Simulation summary

Q: What does PBEsol on HSE06 geometries give for a complex of a gallium-on-arsenic antisite defect and hydrogen at an interstitial site in GaAs (q = 0, S = 1/2, approximate Cs symmetry)?
A: The integrated spin density summed over all As sites is 0.47 electrons, the integrated spin density summed over all Ga sites is 0.49 electrons and the integrated spin density summed over all H sites is 0.04 electrons.